DFT results

We ran HSE on H1 La2 N3 Sr2 in R-3m and found that its net magnetic moment is 0.00 μB/atom.
We ran r²SCAN on NbB12 in Fm-3m and found that its formation energy is -0.03 eV/atom.
When As2 O1 Sr4 in I4/mmm is calculated with GGA-PBEsol, the formation energy is -1.65 eV/atom.
When Au1 Si1 Sr1 in P-6m2 is calculated with r²SCAN, the formation energy is -0.71 eV/atom.
When K1 Mo3 S3 in P63/m is calculated with r2SCAN+rVV10, the formation energy is -0.94 eV/atom.
When As4 In1 Li1 Si2 in I-4 is calculated with r2SCAN+rVV10, the volume is 22.6 Å³/atom.
When Hf1 P2 Zn1 in P3m1 is calculated with HSE, the net magnetic moment is 0.00 μB/atom.
We ran r²SCAN on Au1 Li3 Te2 in Pn-3m and found that its net magnetic moment is 0.00 μB/atom.
When Ga1 Sc1 Zr2 in P4/mmm is calculated with PET-OMAD, quasi-harmonic to first order (on a structure that the potential relaxed and DFT didn't), the mean linear thermal expansion at 300 K by a learned potential is 16.9 10⁻⁶/K, the mean Grüneisen parameter at 300 K by a learned potential is 2.30, the thermal expansion along a at 300 K by a learned potential is 13.0 10⁻⁶/K, the thermal expansion along b at 300 K by a learned potential is 13.0 10⁻⁶/K and the thermal expansion along c at 300 K by a learned potential is 24.5 10⁻⁶/K.
When Ba1 Bi1 Po3 in P4/nmm is calculated with r²SCAN, the width of the hyperbolic range of photon energy is 2.15 eV, the chroma C* is 10, the lightness L* is 85, the redness a* is -1, the yellowness b* is 10 and the least plasma energy over polarisations is 0.15 eV.
We ran GGA-PBEsol on Au1 Ra3 in P-3m1 and found that its logarithmic mean energy of the phonons that couple is 4.3 meV and its product of λ and the phonons' mean square energy is 10 meV².
We ran r2SCAN+rVV10 on Br2 Ca1 Cl1 Tl1 in Amm2 and found that its calculated band gap is 4.24 eV.
We ran r2SCAN, of the electrons alone, at long wavelengths on CsBi5Te8 in C2/m and found that its refractive index is 3.964 and its birefringence is 0.642.
We ran r²SCAN on Be1 Ge1 K2 Se4 in I-42m and found that its electronic permittivity by r2SCAN is 5.09.
When K1 Mg1 Na1 O4 Ti1 in I-4 is calculated with GGA-PBEsol, the density is 2.83 g/cm³.
When L12 HfAl3 in Pm-3m is calculated with phonons alone in PBEsol, at 300 K, the mean free path of electrons at 300 K is 11.8 nm.
When Ag2 Cd1 Ge1 S4 in Pna21 is calculated with r2SCAN+rVV10, the formation energy is -0.43 eV/atom.
We ran r²SCAN on Au1 Cs1 K1 in C2/m and found that its least plasma energy over polarisations is 1.64 eV, its share of sunlight that a flat surface absorbs is 67 %, its transmittance of daylight through a film 200 nm thick is 4 % and its ratio of the second-greatest to the greatest of the three principal plasma energies is 0.82.
When Ba2 O4 Rh1 in I4/mmm is calculated with GGA-PBEsol, the net magnetic moment is 0.00 μB/atom.
When F2 H1 Li3 Pd1 in P4mm is calculated with r²SCAN, the formation energy is -1.91 eV/atom.
We ran r2SCAN+rVV10 on ordered K0.2Na0.8I0.8Cl0.2 in I4/m and found that its density is 3.44 g/cm³, its energy above competing phases is 34 meV/atom and its cohesive energy is 2.87 eV/atom.
We ran GGA-PBE on Si1 Ti1 in P213 and found that its net magnetic moment is 0.00 μB/atom.
When KTmS2 in R-3m (temperature: 300) is calculated with Boltzmann equation in PET-OMat, on a structure that the potential relaxed and DFT didn't, the share of the lattice thermal conductivity that is tunnelling between modes at 300 K by the Boltzmann equation in a learned potential is 2 %, the share of the heat-carrying phonons' scattering that is by four-phonon collisions at 300 K by the Boltzmann equation in a learned potential is 8 % and the free path beyond which half of the heat is carried at 300 K by the Boltzmann equation in a learned potential is 21.5 nm.
We ran GGA-PBEsol on Ba2 Cd1 Rh3 in R-3m and found that its logarithmic mean energy of the phonons that couple is 8.5 meV, its London penetration depth without defects is 88 nm, its coherence length without defects is 485 nm, its spread of the superconducting gap over the Fermi surface is 154 % and its product of λ and the phonons' mean square energy is 45 meV².
We ran r2SCAN+D4 on O5 S1 Ti1 in Cmcm and found that its net magnetic moment is 0.00 μB/atom.
We ran r²SCAN on Be1 Ca2 Pd2 in Immm and found that its volume is 20.0 Å³/atom.
When Hg2 O1 in C2/c is calculated with HSE, the calculated least direct gap is 1.80 eV and the calculated band gap with spin-orbit coupling is 1.54 eV.
We ran r2SCAN+rVV10 on Al1 Sc1 Se3 in C2/m (remark: without LO-TO splitting) and found that its highest zone-center phonon frequency is 412 cm-1.
We ran HSE on Cs2YInBr6 in P21/c and found that its calculated band gap is 3.73 eV.
We ran r²SCAN on Hg3 Zr1 in Pm-3m and found that its formation energy is -0.12 eV/atom.
When Y2MoO6 in I41/acd is calculated with a calculation of effective masses (r2SCAN on HSE06's structure, without spin-orbit coupling), the mean hole mass in r2SCAN is 2.01 mₑ, the density-of-states mass of the electrons is 5.20 mₑ, the electron mass in the lightest direction is 2.91 mₑ, the electrons' distance to the next band at their edge is 0.01 eV, the density-of-states mass of the holes is 9.07 mₑ and the hole mass in the lightest direction is 1.34 mₑ.
We ran r²SCAN on In1 S1 in Pnnm and found that its density is 4.88 g/cm³. In experiments on In1 S1 (Pnnm), the density is 5.18 g/cm³.